Simulation summary

Si, B-Cr pair (B_Si–Cr_i), charge 0, spin 5/2, about C3v symmetry, nucleus: Si with 4 Si at 2.34 to 2.46 Å and 1 Cr at 2.48 Å, 2.48 Å from the atom with the most spin, mean of 3 alike by DD-PBE0 on HSE06 geometries (remark: the isotropic part lacks core polarization) -> isotropic ²⁹Si hyperfine coupling a 6.26 MHz, axial ²⁹Si hyperfine coupling b (A∥ = a + 2b) -1.03 MHz